Within DFT-PBE, tetragonal La2SbF2Cl [P4mm, tetragonal] (using the La2AsF2Cl cell parameters) is found to have a C44 of 24.88 GPa.
Within PET-OMAD-S (machine-learned potential), Si3C2Ge [P3m1] is found to have a C44 of 46.75 GPa.
Within PET-OMAD-S (machine-learned potential), tetragonal HfZrCN [P4/mmm, tetragonal] is found to have a C44 of 130.4 GPa, a Poisson's ratio (Voigt–Reuss–Hill average) of 0.223, a longitudinal sound velocity vl (polycrystalline) of 6.645 km/s, a shear sound speed (polycrystalline) of 3.968 km/s and a Debye temperature from elastic wave velocities of 570.9 K.
Within SevenNet-0 (machine-learned potential), tetragonal Cs2AgScCl6 [P4/mmm, tetragonal] is found to have a C44 of 7.24 GPa.